Computed values

| Crystal | Space group | Method | Result |
|---|---|---|---|
| Zr2ZnAl | I4/mmm | DFT (r2SCAN) | volume per atom 18.8 Å3/atom |
| U3Pt4Ga2 | C2/m | DFT (r2SCAN) | U 6d PDOS at E_F (states/eV/U atom) 0.41; U 5f PDOS at E_F (states/eV/U atom) 1.05; Pt 5d PDOS at E_F (states/eV/Pt atom) 0.13; Ga 4s PDOS at E_F (states/eV/Ga atom) 0.019; Ga 4p PDOS at E_F (states/eV/Ga atom) 0.29 |
| AgC2O6Tl2 | #12 | DFT (r2SCAN) | hole effective mass along b 0.18 mₑ; hole effective mass at 27° from the normal to the ab plane 12 mₑ |
| CuGa3Hf2 | #8 | DFT (r2SCAN) | volume per atom 16.4 Å3/atom |
| AlGa7Sr2 | #115 | DFT (r2SCAN) | Sr 4d PDOS at E_F (states/eV/Sr atom) 0.13; Ga 4s PDOS at E_F (states/eV/Ga atom) 0.034; Ga 4p PDOS at E_F (states/eV/Ga atom) 0.15; Al 3p PDOS at E_F (states/eV/Al atom) 0.13 |
| Ag5Ba2Ga4 | #69 | DFT (r2SCAN) | minimum Ag–Ga interatomic distance 2.63 Å; minimum Ba–Ga interatomic distance 3.44 Å |
| Pt11W3 | #38 | DFT (r2SCAN) | absorptive part of the interband relative permittivity at 3 eV 27; absorptive part of the interband relative permittivity at 5 eV 8.8 |
| Ca2Cu5Ni5 | #47 | DFT (r2SCAN) | Bader volume averaged over Ca sites 12.6 Å3; Bader volume averaged over Ni sites 14.6 Å3; Bader volume averaged over Cu sites 13.7 Å3 |
| BaF8K2Pu | #119 | r²SCAN shifted to the HSE06 gap | n(E ⊥ c) at 589 nm 1.50; n_c(589 nm) 1.51 |
| CuH4KSr | #11 | r²SCAN shifted to the HSE06 gap | RI (long-wavelength limit) 1.87; ε_inf 3.48; refractive index at a wavelength of 589 nm 1.94; long-wavelength birefringence 0.054; birefringence at 589 nm 0.066; reciprocal dispersive power 15 |
| C17H15NNiO5S | P-1 | r²SCAN+rVV10 shifted to the HSE06 gap | index of refraction at 24° to the b-axis for a wavelength of 589 nm 1.67; n(589 nm) nearly ⊥ ab 1.77; refractive index at 589 nm for light polarized at 41° to a 1.94 |
| In6SnZn | #12 | DFT (r2SCAN) | Bader volume averaged over Zn sites 19.9 Å3; Bader volume averaged over In sites 25.7 Å3; Bader volume averaged over Sn sites 29.9 Å3 |
| LaBe3P3 | Pnma | DFT (r2SCAN) | ε_1 at 633 nm 15; imaginary part of the dielectric function at 633 nm 3.3 |
| Bi3O6Sc | #148 | DFT (r2SCAN) | bulk modulus K 74 GPa |
| Mg3NbFe8 | R3m | DFT (r2SCAN) | ω_p 3.27 eV; root-mean-square Fermi velocity 2.96 ×10⁵ m/s; figure of merit ρ_0λ 17.0 ×10⁻¹⁶ Ω m²; lowest plasma frequency ω_p 3.21 eV; maximum plasma energy ħω_p 3.30 eV; resistivity–mean free path product along the best axis 16.5 ×10⁻¹⁶ Ω m² |
| N3NbTi2 | #71 | DFT (r2SCAN) | worst-axis resistivity scaling figure of merit ρ_0 × λ 9.31 ×10⁻¹⁶ Ω m² |
| Bi2GeZr5 | #55 | DFT (r2SCAN) | absorptive part of the interband relative permittivity at 0.5 eV 47; absorptive part of the interband relative permittivity at 0.75 eV 40; absorptive part of the interband relative permittivity at 1 eV 35; absorptive part of the interband relative permittivity at 1.25 eV 29; absorptive part of the interband relative permittivity at 1.5 eV 23; absorptive part of the interband relative permittivity at 2 eV 19 |
| BaCoPdSb2 | #129 | DFT (r2SCAN) | Ba 5p electron count per atom (filled states) 6.0; occupied Ba 5p band centre relative to E_F -13.50 eV; Co 3d electron count per atom (filled states) 7.8; occupied Co 3d band centre relative to E_F -2.29 eV; Pd 4d electron count per atom (filled states) 9.4; occupied Pd 4d band centre relative to E_F -3.26 eV |
| BiCa4Pt | #15 | DFT (r2SCAN) | ε_1 at 633 nm 2.3; imaginary part of the dielectric function at 633 nm 7.0 |
| Br5FHfRb2 | #107 | r²SCAN+rVV10 shifted to the HSE06 gap | photon energy at which the direct absorption coefficient reaches 1 μm⁻¹ 4.56 eV; theoretical absorption threshold measured from the band-gap energy 0.31 eV; photon energy at which the direct absorption coefficient reaches 10 μm⁻¹ 4.87 eV; direct-transition absorption coefficient α(589 nm) 0.00 per μm; η_max of an ideal 0.5 μm thick solar cell (direct transitions only) 0.0 % |
| C6H8O5 | P2/c | r²SCAN+rVV10 | E(VB) − E(VB−1) 0.00 eV |
| C13H14FNO6 | #2 | hybrid DFT (HSE06) | theoretical E_g 3.60 eV |
| IrSI | Pmmn | r²SCAN+rVV10 | E_above_hull 73 meV atom⁻¹; cohesion energy 4.34 eV atom⁻¹; density 7.82 g/cm^3; heat of formation with spin-orbit effects included -0.291 eV atom⁻¹ |
| Cs2CeCu3F12 | R-3m | DFT (r2SCAN) | E_above_hull 19 meV atom⁻¹; cohesion energy 4.26 eV atom⁻¹; density 4.45 g/cm^3 |
| Ce3Pb5Sn2 | #65 | DFT (r2SCAN) | ω_p 3.26 eV; root-mean-square Fermi velocity 4.58 ×10⁵ m/s; figure of merit ρ_0λ 23.3 ×10⁻¹⁶ Ω m²; lowest plasma frequency ω_p 2.72 eV; maximum plasma energy ħω_p 3.71 eV; resistivity–mean free path product along the best axis 19.0 ×10⁻¹⁶ Ω m² |
| InY2Zn16 | #160 | DFT (r2SCAN) | lightness (L*) 84; color coordinate a* -1; CIE 1976 b* coordinate -5; chroma in the CIE L*a*b* colour space 5 |
| Li3PaSe6Sr2 | #12 | r²SCAN+rVV10 | mean atoms-in-molecules (AIM) charge on Li 0.91 e; mean atoms-in-molecules (AIM) charge on Sr 1.49 e; mean atoms-in-molecules (AIM) charge on Pa 2.18 e; mean atoms-in-molecules (AIM) charge on Se -1.31 e |
| NiW | #11 | DFT (r2SCAN) | stiffness matrix element C46 -30.2 GPa |
| O6PaTaV | #163 | r²SCAN+U | effective mass of electrons 29.00 mₑ |
| AlRhSc2 | #225 | DFT (r2SCAN) | reflectance (λ = 450 nm) 40 %; reflectance (λ = 550 nm) 29 %; reflectance (λ = 633 nm) 31 %; reflectance (λ = 650 nm) 34 % |
| Ca2CuO3 | Immm | r²SCAN shifted to the HSE06 gap | RI (long-wavelength limit) 2.11; ε_inf 4.44; refractive index at a wavelength of 589 nm 2.23; long-wavelength birefringence 0.593; birefringence at 589 nm 0.810; photon energy at which the direct absorption coefficient reaches 1 μm⁻¹ 3.68 eV |
| Ni16Y2Zn | #160 | DFT (r2SCAN) | ΔE_f -0.19 eV atom⁻¹ |